Crystal, Space group, Case, Functional, Remark, Result
gaseous MoF4, -, name: molybdenum tetrafluoride, binary-encounter-Bethe (BEB) theory on G0W0 levels//ωB97X-D3(BJ), not checked against measurements, ⟨σ_ion v⟩ for Maxwellian electrons at kT_e = 2 eV 7.4e-17 m³/s; ⟨σ_ion v⟩ for Maxwellian electrons at kT_e = 3 eV 7.4e-16 m³/s; ⟨σ_ion v⟩ for Maxwellian electrons at kT_e = 5 eV 6.3e-15 m³/s; ⟨σ_ion v⟩ for Maxwellian electrons at kT_e = 10 eV 4.3e-14 m³/s
cadmium(II) telluride, -, "tellurium divacancy (VTe–VTe), charge-state-specific ground-state geometry", HSE06, not checked against measurements, "defect relaxation volume in charge state +2 at EF = E_VBM 27.1 Å^3; Ω_rel for q = +2 with EF at the conduction-band minimum 54.6 Å^3; minimum dE_f/dε over defect orientations for biaxial tensile strain in the (001) plane, q = +2, EF at the VBM -51 meV/%; (dE_f/dε_∥)_max over orientations, (001) biaxial strain, tension positive, q = +2, EF = E_VBM -45 meV/%; strain derivative of the defect formation energy for uniaxial stress along [110] (tensile strain positive), charge state +2, EF at the VBM, minimum over defect orientations -38 meV/%; max. dE_f/dε over orientations (uniaxial stress ∥ [110], tensile ε > 0, q = +2, EF = E_VBM) -12 meV/%"
α-aluminum(III) oxide, R-3c, "mercury-for-aluminum substitution (HgAl), charge +1, spin 1, about C3 symmetry, nucleus: Al with 6 O at 1.84 to 1.98 Å, 3.27 Å from the atom with the most spin, mean of 3 alike", DD-PBE0 on HSE06 geometries, the isotropic part lacks core polarization, ²⁷Al isotropic hyperfine coupling constant -3.58 MHz; ²⁷Al dipolar hyperfine coupling b (A∥ = a_iso + 2b) 0.34 MHz
Rh in place of one Nb atom 4.1 Å below the Si-terminated NbSi2(10-12) surface, -, -, RPBE on rescaled rev-vdW-DF2 geometries, the same calculation in rev-vdW-DF2 missed its lab check on pure metals, Rh-for-Nb substitution energy vs. solid rhodium and niobium 0.82 eV
SiH2F adsorbed on Si-terminated ZrSi2(021) (axes c < a < b), -, -, optB88-vdW//rev-vdW-DF2, the same calculation in rev-vdW-DF2 missed its lab check, E_f [HF(g)/SiH4(g)/H2(g) reference] -2.20 eV
F on O's site in amorphous Ga-Zn oxide (Ga:Zn = 1:1), -, -, r2SCAN, a learned potential made the glass; not checked against measurements, "site-to-site standard deviation of the oxygen vacancy filling energy (from ½F2, charge 0 → +1, EF at the conduction band minimum) 0.36 eV; site-to-site standard deviation of the oxygen vacancy filling energy (from ½F2, charge +2 → +1, EF at the conduction band minimum) 0.48 eV"
trinickel silicide, Pm-3m, "vacancy-assisted sodium migration, replacing nickel, with a nickel-site vacancy as its partner", r2SCAN, not checked against measurements; an upper bound; activation energies built on it missed their lab check, "migration barrier in all three dimensions 1.39 eV; maximum saddle-point energy of the dopant-moving jumps, with the lowest dopant–vacancy pair as zero 1.36 eV"
the reaction AlH(N(CH3)2)* → Al(N(CH3)2)* + H* on Al-terminated Ni2Al3(10-11), -, -, rev-vdW-DF2, this method missed its lab check; an earlier saddle may be higher, energy barrier for the surface reaction from the adsorbed initial state 0.53 eV
Al(CH3)3 adsorbed on θ-CuAl2(101) (Al/Cu-terminated), -, -, rev-vdW-DF2, "this method missed its lab check on binding energies; some starts fell apart, so it may be short-lived", harmonic Gibbs free energy of adsorption at 10 Pa and 200 °C 0.44 eV; harmonic Gibbs free energy of adsorption at 10 Pa and 300 °C 0.70 eV; harmonic Gibbs free energy of adsorption at 10 Pa and 400 °C 0.96 eV
C, Fd-3m, "Be on C's site next to S on C's site, in its lowest form at each charge", HSE06, -, "lowest of the three principal elastic dipole components, charge -1, Fermi level pinned to the VBM (positive = lattice dilation) 21.6 eV; elastic dipole P_mid (intermediate eigenvalue, positive for outward expansion of the crystal), charge -1, EF = VBM 26.5 eV; largest principal value of the elastic dipole tensor in charge state -1 with the Fermi level at the VBM (positive for lattice expansion) 49.2 eV"
Cu3Al, Pmmn, "free-standing 1.34 nm thick (001) film, with the a axis shorter than b, 12 atomic layers, both faces Al/Cu-terminated and cut 0.77 Å above the next Cu layer, 300 K, current along [010]", RPBE on rescaled r2SCAN geometries, not checked against measurements, Sharvin conductance per width GSh/W at a Fermi-level offset of -0.2 eV 13.5 G₀/nm; Sharvin conductance per width GSh/W at a Fermi-level offset of -0.1 eV 12.1 G₀/nm; Sharvin conductance per width GSh/W at a Fermi-level offset of +0.1 eV 13.8 G₀/nm; Sharvin conductance per width GSh/W at a Fermi-level offset of +0.2 eV 14.0 G₀/nm
migration of N along a Σ3 [1-10](111) symmetric tilt grain boundary in fcc-Cu, -, -, PBEsol, the same calculation in r2SCAN missed its lab check, "[1-10] diffusion activation energy, migration plus any defect formation 1.10 eV; [11-2] diffusion activation energy, migration plus any defect formation 1.10 eV; change in diffusion activation energy from bulk to boundary (direction of lowest activation energy) 0.02 eV; activation energy in the easiest direction minus the bulk value, plus the segregation energy -0.06 eV"